Calculated properties

According to LAK on r²SCAN geometries, the 108 O atoms in non-crystalline In₂O₃ (defect-free, quenched sample 4) (remark: such values missed their lab check; a learned potential made the glass) has a mean abs(C_Q) of O-17 over all sites of 2.73 MHz, a mean absolute value of C_Q (e²qQ/h) for ¹⁷O at the 32 sites bound to 3 metal centres of 4.14 MHz and a mean absolute value of C_Q (e²qQ/h) for ¹⁷O at the 75 sites bound to 4 metal centres of 2.14 MHz. According to r²SCAN, the 96 O atoms in non-crystalline In–Ga–Zn oxide with [In]:[Ga]:[Zn] = 3:1:2 (defect-free, quenched sample 7) (remark: such values missed their lab check; a learned potential made the glass) has a mean abs(C_Q) of O-17 over all sites of 3.07 MHz, a mean absolute value of C_Q (e²qQ/h) for ¹⁷O at the 29 sites bound to 3 metal centres of 4.25 MHz and a mean absolute value of C_Q (e²qQ/h) for ¹⁷O at the 67 sites bound to 4 metal centres of 2.55 MHz. At the HSE06 on r²SCAN geometries level, the 96 O atoms in non-crystalline In–Ga–Zn oxide with [In]:[Ga]:[Zn] = 1:3:2 (defect-free, quenched sample 2) (remark: such values missed their lab check; a learned potential made the glass) shows a mean abs(C_Q) of O-17 over all sites of 4.43 MHz, a mean absolute value of C_Q (e²qQ/h) for ¹⁷O at the 67 sites bound to 3 metal centres of 5.11 MHz and a mean absolute value of C_Q (e²qQ/h) for ¹⁷O at the 29 sites bound to 4 metal centres of 2.87 MHz. According to r²SCAN with semicore states, the 96 O atoms in non-crystalline InGaZnO₄ (defect-free, quenched sample 2) (remark: such values missed their lab check; a learned potential made the glass) has a mean abs(C_Q) of O-17 over all sites of 3.68 MHz, a mean absolute value of C_Q (e²qQ/h) for ¹⁷O at the 50 sites bound to 3 metal centres of 4.69 MHz and a mean absolute value of C_Q (e²qQ/h) for ¹⁷O at the 45 sites bound to 4 metal centres of 2.58 MHz. According to HSE06 on r²SCAN geometries, the 99 O atoms in non-crystalline In–Ga–Zn oxide with [In]:[Ga]:[Zn] = 1:2:1 (defect-free, quenched sample 4) (remark: such values missed their lab check; a learned potential made the glass) has a mean abs(C_Q) of O-17 over all sites of 4.50 MHz, a mean absolute value of C_Q (e²qQ/h) for ¹⁷O at the 65 sites bound to 3 metal centres of 5.37 MHz and a mean absolute value of C_Q (e²qQ/h) for ¹⁷O at the 33 sites bound to 4 metal centres of 2.73 MHz. According to r²SCAN with semicore states, the 84 O atoms in amorphous In-Ga-Zn oxide (In:Ga:Zn = 1:3:6) (defect-free, quenched sample 1) (remark: such values missed their lab check; a learned potential made the glass) has a mean abs(C_Q) of O-17 over all sites of 3.63 MHz, a mean absolute value of C_Q (e²qQ/h) for ¹⁷O at the 34 sites bound to 3 metal centres of 4.85 MHz and a mean absolute value of C_Q (e²qQ/h) for ¹⁷O at the 49 sites bound to 4 metal centres of 2.75 MHz. According to r²SCAN, the 84 O atoms in amorphous In-Ga-Zn oxide (In:Ga:Zn = 1:1:4) (defect-free, quenched sample 4) (remark: such values missed their lab check; a learned potential made the glass) has a mean abs(C_Q) of O-17 over all sites of 3.07 MHz, a mean absolute value of C_Q (e²qQ/h) for ¹⁷O at the 23 sites bound to 3 metal centres of 4.62 MHz and a mean absolute value of C_Q (e²qQ/h) for ¹⁷O at the 61 sites bound to 4 metal centres of 2.49 MHz. At the r²SCAN with semicore states level, the 96 O atoms in amorphous In-Ga-Zn oxide (In:Ga:Zn = 5:1:3) (defect-free, quenched sample 4) (remark: such values missed their lab check; a learned potential made the glass) shows a mean abs(C_Q) of O-17 over all sites of 3.08 MHz, a mean absolute value of C_Q (e²qQ/h) for ¹⁷O at the 28 sites bound to 3 metal centres of 4.85 MHz and a mean absolute value of C_Q (e²qQ/h) for ¹⁷O at the 68 sites bound to 4 metal centres of 2.36 MHz. According to LAK on r²SCAN geometries, amorphous In-Ga-Zn oxide (In:Ga:Zn = 1:1:2) (defect-free) (remark: such values missed their lab check; a learned potential made the glass) has a mean absolute ¹⁷O quadrupolar coupling constant C_Q averaged over 6 quenched samples of 3.28 MHz, an average magnitude of the ¹⁷O quadrupole coupling constant C_Q, lowest of 6 melt-quenched structures of 3.09 MHz, a largest site-averaged ¹⁷O C_Q magnitude among 6 quenched models of 3.42 MHz, a scatter (1σ) of the mean size of the quadrupole coupling C_Q of ¹⁷O (over 6 quenched samples) of 0.11 MHz, a mean size of the quadrupole coupling C_Q of ⁶⁷Zn (mean over 6 quenched samples) of 22.5 MHz and a mean size of the quadrupole coupling C_Q of ⁶⁷Zn (lowest of 6 quenched samples) of 20.5 MHz. According to r²SCAN with semicore states, the 102 O atoms in non-crystalline In–Ga–Zn oxide with [In]:[Ga]:[Zn] = 1:4:1 (defect-free, quenched sample 2) (remark: such values missed their lab check; a learned potential made the glass) has a mean abs(C_Q) of O-17 over all sites of 4.47 MHz, a mean absolute value of C_Q (e²qQ/h) for ¹⁷O at the 74 sites bound to 3 metal centres of 5.02 MHz and a mean absolute value of C_Q (e²qQ/h) for ¹⁷O at the 27 sites bound to 4 metal centres of 2.95 MHz. According to LAK on r²SCAN geometries, the 96 O atoms in amorphous ternary oxide containing indium and zinc in a mole ratio of 2 to 1 (defect-free, quenched sample 1) (remark: such values missed their lab check; a learned potential made the glass) has a mean abs(C_Q) of O-17 over all sites of 2.55 MHz, a mean absolute value of C_Q (e²qQ/h) for ¹⁷O at the 24 sites bound to 3 metal centres of 4.00 MHz, a mean absolute value of C_Q (e²qQ/h) for ¹⁷O at the 67 sites bound to 4 metal centres of 2.10 MHz and a mean absolute value of C_Q (e²qQ/h) for ¹⁷O at the 5 sites bound to 5 metal centres of 1.48 MHz. At the r²SCAN level, the 108 O atoms in amorphous ternary oxide containing indium and gallium in a mole ratio of 1 to 5 (defect-free, quenched sample 1) (remark: such values missed their lab check; a learned potential made the glass) shows a mean abs(C_Q) of O-17 over all sites of 4.79 MHz, a mean absolute value of C_Q (e²qQ/h) for ¹⁷O at the 91 sites bound to 3 metal centres of 5.18 MHz and a mean absolute value of C_Q (e²qQ/h) for ¹⁷O at the 16 sites bound to 4 metal centres of 2.50 MHz. According to r²SCAN, the 84 O atoms in amorphous ternary oxide containing indium and zinc in a mole ratio of 1 to 2 (defect-free, quenched sample 2) (remark: such values missed their lab check; a learned potential made the glass) has a mean abs(C_Q) of O-17 over all sites of 2.73 MHz, a mean absolute value of C_Q (e²qQ/h) for ¹⁷O at the 12 sites bound to 3 metal centres of 4.03 MHz, a mean absolute value of C_Q (e²qQ/h) for ¹⁷O at the 69 sites bound to 4 metal centres of 2.54 MHz and a mean absolute value of C_Q (e²qQ/h) for ¹⁷O at the 3 sites bound to 5 metal centres of 1.78 MHz.